Simulation summary

Crystal, Symmetry, Case, Functional, Remark, Result
AgTlMnTe2, "F222, No. 22", P = 0.5 GPa, HSE06 hybrid DFT, -, largest atomic spin magnetic moment 4.428 μ_B
CI3F, "Pnma, No. 62", P = 1.5 GPa, rVV10, doubtful, effective mass of electrons 1.36 m₀
InAl5NAs5, Pmm2, -, r2SCAN meta-GGA, -, mean atomic volume 21.2 Å³ per atom
SrPb2Te3, Immm, -, QSGW, -, computed smallest direct gap 2.112 eV
antiperovskite La3InN, "Pm-3m, No. 221", (001) plane strained biaxially by +3%, WC+SOC, -, computed bandgap 0.00 eV
AgAlTe2, Amm2, -, MACE-MPA-0 (machine-learned potential), -, bulk modulus B 33 GPa
La2MoO6, Ccce, -, r2SCAN meta-GGA, doubtful: it includes the strain energy of another functional's geometry, formation energy -3.24 eV per atom
NiAgPd3Al, "P-6m2, No. 187", -, PET-OMat-S (machine-learned potential), -, bulk modulus B 149 GPa
AlCo3, "Pm-3m, No. 221", -, DFT-LDA, -, computed bandgap 0.00 eV
YbI2, Pnnm, +1.8% shear strain between [001] and [100], HSE06 hybrid DFT, -, strong optical absorption onset E_onset at 10 μm⁻¹ 5.547 eV; reflectance at 589 nm 10.41 %; n(589 nm) 1.952; extinction coefficient k at 589 nm 0.000; n(193 nm) 2.713; extinction coefficient k at 193 nm 1.060
Na2ZrSeO6, "R-3, No. 148", -, GGA-PBEsol, -, formation energy -1.91 eV per atom
Ag2AuCu5, Cmmm, -, GGA-PBEsol, -, electronic DOS in a window of about ±0.4 eV centered on the Fermi energy 0.277 states/eV per atom
Mo7Ni, "P2/m, No. 10", -, GGA-PBEsol, -, electronic DOS in a window of about ±0.2 eV centered on the Fermi energy 0.857 states/eV per atom
B5PAs2Sb2, "I-4m2, No. 119", -, GGA-PBEsol, -, mean atomic volume 14.8 Å³ per atom
ordered Si0.5Ge0.3Sn0.2, "Cm, No. 8", -0.75% axial strain in the [001] direction, r2SCAN meta-GGA, -, total energy per atom referenced to zero strain 0.687 meV per atom; uniaxial stress σ (positive in tension) -1.163 GPa
CsKTeSe, "P3m1, No. 156", +2.4% axial strain in the [11-20] direction, WC, -, hole effective mass mh* harmonically averaged over directions 1.801 m₀
TiSn3S4Te4, "C2, No. 5", (100) plane strained biaxially by +0.75%, PET-MAD-S 1.6 (machine-learned potential), -, mean atomic volume 27.9 Å³ per atom
BeAs2, "C2/c, No. 15", (001) plane strained biaxially by -0.8%, GGA-PBEsol, -, total energy per atom referenced to zero strain 1.073 meV per atom; mean in-plane stress (negative in compression) -1.137 GPa
ScTi3Co8, "R3m, No. 160", -, r2SCAN meta-GGA, -, mean atomic volume 12.1 Å³ per atom
C7H7ClO4, P-1, at 2 GPa, DFT-LDA, doubtful, effective mass of electrons 6.20 m₀
Pt3Au7, "Amm2, No. 38", -, MN15-L, -, electronic DOS in a window of about ±0.2 eV centered on the Fermi energy 0.350 states/eV per atom
Gd2MoO2, "I4/mmm, No. 139", +1% axial strain in the [001] direction, HSE06 hybrid DFT, -, total magnetic moment per atom 3.61 Bohr magnetons per atom
C20H10N4S2, "P-1, No. 2", P = 3 GPa, rVV10, -, mean atomic volume 9.7 Å³ per atom
hexagonal delafossite ScCuO2, -, +0.75% axial strain in the [0001] direction, r2SCAN meta-GGA, -, effective mass of electrons 1.05 m₀
Cu5Al6, "Immm, No. 71", -, r2SCAN+rVV10, -, computed bandgap 0.00 eV
TiZr2S5Se, "Cm, No. 8", (001) plane strained biaxially by -1.5%, PET-OMAD-S+D3(BJ) (machine-learned potential), -, total energy per atom referenced to zero strain 2.714 meV per atom; mean in-plane stress (negative in compression) -1.538 GPa
Cu7Pb, "I4/mmm, No. 139", at the lattice parameters of Fe7Pb, EAM (force field), "doubtful: a control may not isolate what it is meant to, or may not be quite as described", elastic stiffness constant C44 24.50 GPa
Ba3HfZr2P6, C2/m, -, HISS, -, computed bandgap 0.00 eV
Ba3SrNb2O9, "P-3m1, No. 164", +1.2% axial strain in the [11-20] direction, r2SCAN meta-GGA, -, computed bandgap 3.40 eV
Pd5Ni, "C2/m, No. 12", -, GGA-PBEsol, -, minimum optical phonon frequency ω_min at the Γ point (imaginary modes negative) 99.59 1/cm
CoAg6, "R-3m, No. 166", -, EAM (force field), -, elastic stiffness constant C44 30.00 GPa; ν_VRH 0.353; longitudinal sound velocity vl (polycrystalline) 3.938 km/s; polycrystalline shear wave velocity 1.878 km/s; θD^el 248.1 K
AgAu2InSb2, "P-4m2, No. 115", -, HSE06 hybrid DFT, -, electronic DOS in a window of about ±0.2 eV centered on the Fermi energy 0.248 states/eV per atom